First-principles data

compound & symmetry & method & result \\
\hline
tetragonal La2Pt3Zn4In & P-4m2 & DFT-r2SCAN & mean atoms-in-molecules (AIM) charge on La 1.63 e; mean atoms-in-molecules (AIM) charge on Pt -1.35 e; mean atoms-in-molecules (AIM) charge on Zn 0.15 e; mean atoms-in-molecules (AIM) charge on In 0.20 e \\
SrNi6Si4 & P-6m2 & DFT-r2SCAN & incompressibility 163 GPa \\
orthorhombic La5Bi4S & Immm & r²SCAN+rVV10 & intraband plasma frequency 2.42 eV; root-mean-square Fermi velocity 4.93 ×10⁵ m/s; resistivity–mean free path product (ρλ) 43.2 ×10⁻¹⁶ Ω m²; lowest free-carrier plasma energy 1.95 eV; largest intraband plasma frequency 2.67 eV; ρ × λ (best axis) 35.9 ×10⁻¹⁶ Ω m² \\
CaSn2GeTe4 & P2/m & r²SCAN + spin-orbit coupling & r2SCAN gap with SOC 0.08 eV \\
tetragonal Hf2FeAg & P4/mmm & DFT-r2SCAN & real part of the dielectric constant at a wavelength of 633 nm 0.93; imaginary part of the dielectric constant at a wavelength of 633 nm 15 \\
orthorhombic Fe5Pd & Cmmm & DFT-r2SCAN & ρ × λ (worst axis) 11.0 ×10⁻¹⁶ Ω m²; transport spin polarization Pt 64 % \\
tetragonal Mo2Ru5GaB2 & P4/mbm & DFT-r2SCAN & ρ × λ (worst axis) 106 ×10⁻¹⁶ Ω m² \\
hexagonal Sr2Pt3Zn & P63/mmc & DFT-r2SCAN & mean atoms-in-molecules (AIM) charge on Sr 1.33 e; mean atoms-in-molecules (AIM) charge on Pt -0.99 e; mean atoms-in-molecules (AIM) charge on Zn 0.30 e \\
triclinic C13H13ClCuN2O3 & P-1 & r²SCAN+rVV10 shifted to the HSE06 gap & n∞ 1.79; optical dielectric constant 3.19; index of refraction at 589 nm 1.84; double refraction at long wavelengths 0.439; birefringence Δn at 589 nm 0.503; Abbe number (νd) 18 \\
orthorhombic CsYbAlSe3 & Cmcm & r²SCAN+rVV10 & interband part of Im ε(ω) at a photon energy of 3 eV 0.69; interband part of Im ε(ω) at a photon energy of 5 eV 5.9 \\
Nb6AlSn & Amm2 & DFT-r2SCAN & n(Nb 4d) per atom summed over filled states 4.3; niobium 4d band centre (filled states only, Fermi level at zero) -1.98 eV; n(Al 3p) per atom summed over filled states 2.3; aluminum 3p band centre (filled states only, Fermi level at zero) -2.56 eV; n(Sn 5s) per atom summed over filled states 1.2; tin 5s band centre (filled states only, Fermi level at zero) -8.62 eV \\
tetragonal Mg2Au6Zn & P42/mnm & DFT-r2SCAN & magnitude of CQ(Zn) 7.84 MHz; highest nuclear quadrupole resonance frequency of zinc 2.34 MHz \\
rhombohedral CuInGaO4 & R3m & r²SCAN+U & magnitude of CQ(In) 196 MHz; highest nuclear quadrupole resonance frequency of indium 32.7 MHz; main component Vzz of the EFG tensor at Ga -11.0 ×10²¹ V/m²; electric field gradient asymmetry η at the gallium nucleus 0.00; magnitude of CQ(Ga) 45.5 MHz; highest nuclear quadrupole resonance frequency of gallium 22.7 MHz \\
orthorhombic Y2RuPdGa4 & Amm2 & DFT-r2SCAN & real part of the dielectric constant at a wavelength of 633 nm -0.01; imaginary part of the dielectric constant at a wavelength of 633 nm 16 \\
CsBa2YI8 & P2/m & r²SCAN+rVV10 & volume per atom 50.9 Å³/atom \\
triclinic BaSn2VCl8 & P-1 & r²SCAN+U+rVV10 & shortest V–Cl bond length 2.48 Å; shortest Sn–Cl bond length 2.55 Å; shortest Ba–Cl bond length 3.09 Å \\
rhombohedral Ca6Rh5O15 & R32 & DFT-r2SCAN & energy above the convex hull 79 meV atom⁻¹; cohesive energy of the solid 5.14 eV per atom; ρ 5.12 g/cm^3 \\
rhombohedral CuIrS2 & R-3m & DFT-r2SCAN & Pugh's ductility index (B/G) 3.70; longitudinal acoustic velocity 4.82 km/s; transverse elastic wave velocity vt 2.15 km/s; mean sound speed 2.42 km/s; ΘD 273 K; minimum lattice thermal conductivity 0.73 W m-1 K-1 \\
orthorhombic SnGeP2 & Ima2 & DFT-r2SCAN & mean Bader atomic volume of tin 19.5 Å^3; mean Bader atomic volume of germanium 16.9 Å^3; mean Bader atomic volume of phosphorus 22.2 Å^3 \\
Cu2SbSe3 & C2/m & r²SCAN+rVV10 & mean Bader atomic volume of copper 13.6 Å^3; mean Bader atomic volume of antimony 22.4 Å^3; mean Bader atomic volume of selenium 29.3 Å^3 \\
tetragonal Ta2FePt9 & P4/mmm & DFT-r2SCAN & mean atoms-in-molecules (AIM) charge on Ta 1.86 e; mean atoms-in-molecules (AIM) charge on Fe 0.93 e; mean atoms-in-molecules (AIM) charge on Pt -0.52 e \\
orthorhombic Y2Zn2Sn & Cmmm & DFT-r2SCAN & unscreened Drude plasma energy 4.23 eV; smallest eigenvalue of the unscreened plasma frequency tensor 3.25 eV; ħω of the lowest plasmon 13.64 eV; plasmonic figure of merit −ε′/ε″ at 633 nm 0.02; fraction of incident sunlight absorbed by an opaque specimen 45 %; daylight transmittance of a 10 nm film 28 % \\
monoclinic FeHP2O7 & P21/c & r²SCAN+U & energy above the convex hull 0.0 meV atom⁻¹; ρ 3.07 g/cm^3 \\
MnP2O6 & C2/c & DFT-HSE06 & theoretical bandgap energy 5.55 eV \\